Crystal & Space group & Method & Remark & Result \\
\hline
ThRb$_{4}$O$_{4}$ & C2/m & r2SCAN & - & max. phonon frequency 514 cm^-1; arithmetic mean of the phonon frequencies 185 cm^-1; Debye temperature from the mean phonon frequency 355 K; largest phonon DOS gap 21 cm^-1; vibrational energy at 0 K 34.4 meV per atom; specific heat at constant volume at 298 K 0.323 J/g·K \\
FeCaBa$_{2}$O$_{6}$ & Fm$\bar{3}$m & r2SCAN+U & may be too low, without LO-TO splitting & max. phonon frequency 679 cm^-1 \\
Sn$_{2}$ZnGd & P4/nmm & r2SCAN & - & max. phonon frequency 180 cm^-1; arithmetic mean of the phonon frequencies 105 cm^-1; Debye temperature from the mean phonon frequency 201 K; largest phonon DOS gap 0 cm^-1; vibrational energy at 0 K 19.5 meV per atom; specific heat at constant volume at 298 K 0.212 J/g·K \\
HfGa2 & I41/amd & r2SCAN & - & max. phonon frequency 243 cm^-1; arithmetic mean of the phonon frequencies 145 cm^-1; Debye temperature from the mean phonon frequency 277 K; largest phonon DOS gap 0 cm^-1; vibrational energy at 0 K 26.9 meV per atom; specific heat at constant volume at 298 K 0.225 J/g·K \\